{"compound": "Au₃SbS₃", "space_group": "R3c, rhombohedral", "method": "r2SCAN+rVV10", "formation energy per atom [eV/atom]": -0.2}